Calculated properties

When defect chalcopyrite CdAl2Te4 (space group No. 82) (anion: Te) is calculated with r2SCAN, the energy of hydrolysis to H2Te is -1.34 eV per H₂O.